Computed values

Within harmonic transition-state theory on RPBE//rev-vdW-DF2, the reaction HCOOH* → HCOO* + H* on Mo(321) precovered with 3.0 (CH3)3CN per nm² (1.67 nm² cell) (remark: the layer rearranges into a higher form than its reference, and a lower one may exist; the layer has a lower arrangement that the search missed; counts from the reactant's rearranged layer; the search may have missed a lower arrangement of the layer) is found to have a log10 of the backward rate constant in s⁻¹ (300 °C, per site at unit coverages) of -9.7. Within harmonic transition-state theory on RPBE//rev-vdW-DF2, the reaction Si2H6* → 2 SiH3* on Si-terminated tetragonal MoSi2(112) precovered with 1.8 C6H6 per nm² (periodic surface cell of 1.65 square nanometres) (remark: an adsorbed state may be short-lived) is found to have a log10 of the backward rate constant in s⁻¹ (300 °C, per site at unit coverages) of -4.6. Within harmonic transition-state theory on RPBE//rev-vdW-DF2, dissociation of adsorbed Si3H8 into adsorbed SiH3SiHSiH3 and adsorbed H on Si-terminated MnP-type RhSi(011) (axes b < a < c) precovered with 12.6 Si atoms/nm² (periodic surface cell of 1.58 square nanometres) (remark: the search may have missed a lower arrangement of the layer) is found to have a log10 of the backward rate constant in s⁻¹ (300 °C, per site at unit coverages) of 2.4 and a log10 of the reaction probability per collision from the gas (300 °C) of -10.1. Within harmonic transition-state theory on r²SCAN+rVV10//rev-vdW-DF2, the reaction Hf(MeCp)2(NH)* → Hf(MeCp)2* + NH* on Hf/N-terminated HfN(100) (remark: the same calculation in rev-vdW-DF2 missed its lab check on barriers; the barrier may be far too high, as the path may not begin at the reactant's lowest pose) is found to have a log10 of the backward rate constant in s⁻¹ (300 °C, per site at unit coverages) of 7.4. Within harmonic transition-state theory on RPBE//rev-vdW-DF2, the reaction SiHCl3* → SiHCl2* + Cl* on Si-terminated PtSi(011) (axes b < a < c) precovered with 3.8 CH2CHCH2 per nm² (periodic surface cell of 1.58 square nanometres) (remark: the barrier may be too high, as the path starts above the reactants' lowest state; the layer rearranges into a higher form than its reference, and a lower one may exist; DFT didn't follow the whole path) is found to have a log10 of the backward rate constant in s⁻¹ (300 °C, per site at unit coverages) of -12.5 and a log10 of the reaction probability per collision from the gas (300 °C, if the layer doesn't block it) of -27.2. Within harmonic transition-state theory on r²SCAN+rVV10//rev-vdW-DF2, Al(Me-amd)Cl2 dissociation on Al-terminated NiAl(100) (Al(Me-amd)Cl2* → AlCl2* + Me-amd*) (Me-amd: N,N'-dimethylacetamidinate) (remark: the same calculation in rev-vdW-DF2 missed its lab check on barriers; a lower minimum than the products' lies just after the saddle) is found to have a log10 of the backward rate constant in s⁻¹ (300 °C, per site at unit coverages) of 10.2. Within harmonic transition-state theory on optB88-vdW//rev-vdW-DF2, the reaction CH2CHCHC* → CHCHCHC* + H* on Ni/Si-terminated NiSi(010) (axes b < a < c) (remark: the same calculation in rev-vdW-DF2 missed its lab check on barriers; the surface itself rearranges) is found to have a log10 of the backward rate constant in s⁻¹ (300 °C, per site at unit coverages) of 5.1. the reaction TaCp(NH)(CO)2* → TaCp(CO)2* + NH* on N-terminated ε-TaN(10-11) was studied in harmonic transition-state theory on optB88-vdW//rev-vdW-DF2 (remark: the same calculation in rev-vdW-DF2 missed its lab check on barriers; a pose with a barely broken bond is lower; the barrier may be far too high, as the path may not begin at the reactant's lowest pose; only an estimate, as no saddle converged), where its log10 of the backward rate constant in s⁻¹ (300 °C, per site at unit coverages) equals 4.0. the reaction NH3* → NH2* + H* on Ir(111) precovered with 1.9 hfac per nm² (1.61 nm² cell, hfac: hexafluoroacetylacetonate) was studied in harmonic transition-state theory on r²SCAN+rVV10//rev-vdW-DF2 (remark: the same calculation in rev-vdW-DF2 missed its lab check on clean surfaces' barriers; the layer rearranges into a higher form than its reference, and a lower one may exist), where its log10 of the backward rate constant in s⁻¹ (300 °C, per site at unit coverages) equals 2.3. SiH4* dissociation to SiH3* + H* on the Ru/Si termination of CsCl-type RuSi(110), Cl-precovered at 8.2 nm⁻² (periodic surface cell of 0.97 square nanometres) was studied in harmonic transition-state theory on RPBE//rev-vdW-DF2 (remark: the surface itself rearranges; the layer rearranges into a lower form than its reference; the layer has a lower arrangement that the search missed; the layer rearranges into a higher form than its reference, and a lower one may exist; the search may have missed a lower arrangement of the layer), where its log10 of the backward rate constant in s⁻¹ (300 °C, per site at unit coverages) equals 10.7. Within harmonic transition-state theory on rev-vdW-DF2, the reaction WOCl4* + Si* → WOCl3* + SiCl* on Si-terminated tetragonal WSi2(112) precovered with 12.1 O per nm² (1.24 nm² cell) (remark: this method missed its lab check on clean surfaces' barriers; the surface itself rearranges; the layer rearranges into a higher form than its reference, and a lower one may exist; an adsorbed state may be short-lived; the barrier may be far too high, as the path may not begin at the reactant's lowest pose; may include a further rebuilding of the surface; a lower path may have been missed) is found to have a log10 of the backward rate constant in s⁻¹ (300 °C, per site at unit coverages) of -21.8. the reaction MoBr4* + Si* → MoBr3* + SiBr* on Si-terminated Mo3Si(110) precovered with 17.7 Si per nm² (1.35 nm² cell) was studied in harmonic transition-state theory on rev-vdW-DF2 (remark: this method missed its lab check on clean surfaces' barriers; the surface itself rearranges; an adsorbed state may be short-lived; the barrier may be too high, as the path starts above the reactants' lowest state; the search may have missed a lower arrangement of the layer; a lower path, on which other bonds change too, may exist; the barrier may be too low, as DFT didn't follow the whole path; DFT didn't follow the whole path), where its log10 of the backward rate constant in s⁻¹ (300 °C, per site at unit coverages) equals -8.2. the reaction Ru(dmbd)(CO)3* + O* → Ru(dmbd)(CO)2* + CO2* on Ru(10-15) (dmbd: 2,3-dimethylbutadiene) was studied in harmonic transition-state theory on optB88-vdW//rev-vdW-DF2 (remark: the same calculation in rev-vdW-DF2 missed its lab check on barriers; a bond is so stretched that an adsorbate may be little more than its pieces; the barrier may be far too high, as the path may not begin at the reactant's lowest pose; only an estimate, as no saddle converged), where its log10 of the backward rate constant in s⁻¹ (300 °C, per site at unit coverages) equals 0.6. Within harmonic transition-state theory on RPBE//rev-vdW-DF2, the reaction SiH3CH3* → CH3* + SiH3* on Si-terminated IrSi(011) (axes b < a < c) precovered with 4.4 PF3 per nm² (periodic surface cell of 1.57 square nanometres) (remark: an adsorbed state may be short-lived) is found to have a log10 of the backward rate constant in s⁻¹ (300 °C, per site at unit coverages) of -7.4. Within harmonic transition-state theory on RPBE//rev-vdW-DF2, the surface step NiCl2* + H* → NiCl* + HCl* on the Si-terminated NiSi2(111) surface carrying 7.8 preadsorbed H per nm² (periodic surface cell of 1.15 square nanometres) (remark: an adsorbed state may be short-lived; the layer rearranges into a higher form than its reference, and a lower one may exist) is found to have a log10 of the backward rate constant in s⁻¹ (300 °C, per site at unit coverages) of 3.7. Within harmonic transition-state theory on RPBE//rev-vdW-DF2, the reaction SiH3Cl* → SiH3* + Cl* on Si-terminated C54-TiSi2(111) precovered with 1.7 C6H6 per nm² (1.82 nm² cell) (remark: only an estimate, as no saddle converged) is found to have a log10 of the backward rate constant in s⁻¹ (300 °C, per site at unit coverages) of 8.6 and a log10 of the reaction probability per collision from the gas (300 °C, if the layer doesn't block it) of -7.8.